compound  symmetry  system  functional  bulk elastic modulus [GPa]
CdGe2Cl6  P-3m1  -  rVV10  23
WS₃  Pm-3m  -  PET-OMAD-S (machine-learned potential)  101
Pt₇Cu₃  C2  -  EAM (force field)  207
MgBi₂TiS₆  R3  -  PET-OMat-S (machine-learned potential)  53
Li₂VCo₃O₈  R3m  -  PET-OMat-S (machine-learned potential)  126
NaLaTi2O6  Fm-3m  at 12 GPa  PET-MAD-S 1.6 (machine-learned potential)  241
TiHf₂TaO₈  P2  -  MACE-MPA-0 (machine-learned potential)  161
zinc-blende SiGe  F-43m  -  GFN1-xTB (tight binding)  76